DFT results

r2SCAN gives tetragonal Rh5AgIn4 (110) [P4/mmm] (9.0 Å thick) a ⟨dNN⟩ of 2.696 Å, a film thickness measured between the outermost atomic centers of 7.136 Å and a closest atom–atom distance of 2.611 Å.
r2SCAN+D3(BJ) gives NbAu [Cmme] a formation energy per atom of -0.15 eV/atom.
r2SCAN predicts that monoclinic Pb2STe (001) [C2/m] (21.5 Å thick) has a surface energy per unit area of 0.30 J m⁻².
HISS predicts that scheelite-type LuVO4 (101) [I41/a] (13.5 Å thick) has an E_vac − E_VBM of 7.73 eV.
vdW-DF-C09 predicts that Va_{S}^0 in tetragonal Li2Cu2TiS4 [I-42m] (relative to the pure elements, supercell of 36 atoms) (remark: doubtful: it includes the strain energy of another functional's geometry) has a ΔEf of 4.18 eV.
r2SCAN predicts that W_{Ga} in MAX-phase Ti2GaC (1 of 8 replaced) has a N(E) within ~0.4 eV of EF of 0.495 states/eV per atom.
rSCAN predicts that Bi_{Ag} in trigonal AgAlS2 [P3m1] (1 of 9 replaced) has a net spin magnetisation per cell of 2 Bohr magnetons and a largest local magnetic moment (spin contribution) of 0.752 Bohr magnetons.
SevenNet-0 (machine-learned potential) predicts that Ba3SiGe2O9 [R-3m] has an elastic stiffness coefficient c44 of 45.27 GPa, a maximum zone-centre phonon frequency ω_max of the modelled cell of 677.3 cm^-1, an alloy formation enthalpy from the R-3m parent compounds BaSiO3 and BaGeO3 of -16.11 meV atom⁻¹, a polycrystalline Poisson's ratio ν (Hill average) of 0.273, a longitudinal wave speed cL in a polycrystal of 5.668 km/s and a transverse acoustic velocity vT in polycrystalline form of 3.168 km/s.
r2SCAN gives tetragonal TiCo3 [I4/mmm] (remark: doubtful) a N(E) within ~0.4 eV of EF of 0.843 states/eV per atom, a spin polarisation in the vicinity of the Fermi level of -64.35 % and a largest local magnetic moment (spin contribution) of 1.579 Bohr magnetons.
HISS predicts that tetragonal CrTaC2 (110) [P4/mmm] (6.5 Å thick) has a calculated energy band gap of 0.00 eV.
HSE06 predicts that trigonal CrMoCN [P-3m1] has a calculated energy band gap of 0.00 eV.
r2SCAN+rVV10 predicts that Se_{Mo}^0 (next to 4 Se and 2 Te) in monoclinic WMo3Se7Te [Pm] (relative to the pure elements, supercell of 24 atoms) has a ΔEf of 4.84 eV.
HSE06 gives Va_{Cl}^0 in a sheet of ZrCl (36-atom cell, Zr-rich growth conditions) (remark: doubtful: it includes the strain energy of another functional's geometry) a ΔEf of 0.95 eV.
HSE06 gives orthorhombic TiTaMo4 [Cmmm] (remark: doubtful: it includes the strain energy of another functional's geometry) a formation energy per atom of -0.17 eV/atom.
r2SCAN gives a neutral Ge vacancy in MgNi9Ge2 [P4/mmm] (48-atom cell, from the pure elements) a ΔEf of 2.82 eV.
PBEsol predicts that AgCuGa2Se4 [Amm2] has a shear modulus (VRH average) of 21.97 GPa, an E_Hill of 59.20 GPa, a maximum zone-centre phonon frequency ω_max of the modelled cell of 255.2 cm^-1, a polycrystalline Poisson's ratio ν (Hill average) of 0.347, a longitudinal wave speed cL in a polycrystal of 4.065 km/s and a transverse acoustic velocity vT in polycrystalline form of 1.966 km/s.
LDA predicts that trigonal Ba6NiCu [P-31c] has a N(E) within ~0.4 eV of EF of 0.968 states/eV per atom.
PBEsol predicts that tetragonal V2WSi2 (100) [P4/mbm] (12.9 Å thick) has a work function φ of 4.73 eV.
HSE06 predicts that monoclinic Na4Al2Sc2Te5Se3 [Cm] has a CBM effective mass of 0.32 m_e.
WC gives rhombohedral LaCrAs2 (11-20) [R-3m] (6.0 Å thick) a N(E) within ~0.2 eV of EF of 0.677 states/eV per atom, a spin polarisation in the vicinity of the Fermi level of 55.65 % and a largest local magnetic moment (spin contribution) of 3.712 Bohr magnetons.
PBEsol predicts that monoclinic CsBC2F8 (010) [P21/m] (7.5 Å thick) has an electron affinity of 1.21 eV.
AM05 gives orthorhombic PbSbO2I [Cmcm] a cell volume per atom of 21.8 Å³ per atom.
PBEsol predicts that a (010) slab of Ca2MnO4 (ca. 14 Å thick, in the ordered crystal's own setting) has a magnetic moment of 0.43 μB/atom.
PBEsol predicts that trigonal Pb2SnS2Se (11-20) [P-3m1] (8.4 Å thick) has an E_vac − E_VBM of 4.42 eV.